Crystal; Space group; System; Method; Result
Zn2Zr3O8; P63mc; (10-13) surface; r2SCAN; surface formation energy 0.98 J m-2
LaBi7Ti6O24; P1; -; HSE06, of the electrons alone, at long wavelengths; "birefringence 0.064; refraction index 2.350"